Simulation summary

Q: What does DFT-PBEsol give for the (11-20) surface of Sr2Zn2GeSn (P-6m2) (8.9 Å film)?
A: The γ_surf is 0.90 J/m2.